Computed values

Task: estimate the DFT-PBEsol result for beryllium- and zirconium-codoped wurtzite GaN, with 16.7% and 16.7% of cation sites occupied, respectively (stress-free, Ga32Be8Zr8N48 SQS supercell, one configuration) (remark: not checked against measurements).
Answer: electromechanical coupling kt² 9.6 %

Task: estimate the r2SCAN+rVV10 result for one CO2 molecule in amorphous SiO2 of ordinary density, built by bond switching (at one cell's bottleneck, in a ring of 8 Si and 8 O atoms, centred 2.11 Å from the nearest atom of the undisturbed glass, closest contact C to O 2.44 Å, at the transition state) (remark: the glass is a bond-switching model).
Answer: harmonic wavenumber of the guest with the glass held still (7th highest mode) 100 cm-1 and harmonic wavenumber of the guest with the glass held still (8th highest mode) 90 cm-1

Q: What does DFT-r2SCAN give for vacancy-assisted Ag migration in tetragonal TiAl3 (I4/mmm, #139) (substitutional on the Al site, paired with V_Al) (remark: this method missed its lab check)?
A: The activation energy of diffusion at a fixed vacancy concentration is 0.91 eV.

Task: estimate the HSE06+rVV10 on r2SCAN+rVV10 geometries result for one Ga atom on a free-standing 1H-MoS2 sheet with a MoS3 vacancy complex cut from the top side, three S neighbours of the missing Mo being absent (remark: not checked against measurements; leaving the opening costs more).
Answer: barrier to pass through the sheet from its deepest site 0.78 eV

Q: What does rev-vdW-DF2 give for SiHCl3 on the Si-terminated IrSi(011) surface (axes b < a < c)?
A: The zero-point energy change on adsorption is -0.01 eV, the net Bader charge on the adsorbate is -0.03 e, the work function change on adsorption (one adsorbate per 1.57 nm²) is 0.00 eV and the highest harmonic wavenumber of the adsorbate is 1919 cm-1.

Task: estimate the scalar-relativistic CCSD(T) result for an isolated pair of neutral Be and Sb atoms (lowest electronic state found, relative to the separate atoms) (remark: not checked against measurements).
Answer: interaction energy (0.9 Å apart) 67.09 eV, interaction energy (1 Å apart) 44.57 eV, interaction energy (1.1 Å apart) 30.39 eV, interaction energy (1.2 Å apart) 21.01 eV, interaction energy (1.3 Å apart) 14.55 eV and interaction energy (1.4 Å apart) 10.01 eV

Q: What does r2SCAN+rVV10 give for SiMe2(NMe2)2 adsorbed on bare monoclinic ZrO2(-111) (non-dissociative adsorption, θ = 0.75 nm⁻²) (remark: not checked against measurements)?
A: The adsorption energy (negative if bound) is -1.83 eV.

Task: estimate the harmonic transition-state theory on optB88-vdW//rev-vdW-DF2 result for cyclo[CCCH2CH2CCH(O)CH2CH2]* + * → cyclo[CCCH2CH2CH(O)CCHCH2]* + H* over Ir(211) (remark: the same calculation in rev-vdW-DF2 missed its lab check on barriers).
Answer: log10 of the forward rate constant in s⁻¹ (200 °C) 8.3, log10 of the forward rate constant in s⁻¹ (300 °C) 9.2, log10 of the forward rate constant in s⁻¹ (400 °C) 9.8 and log10 of the backward rate constant in s⁻¹ (300 °C, per site at unit coverages) 3.5